Simulation summary

According to DFT-PBE, copper alloyed with 0.15% yttrium and having 120 nm grains with Σ5(310) boundaries has a host diffusion activation energy Q_GB in the covered boundary of 0.986 eV and an energy of segregation of -2.18 eV.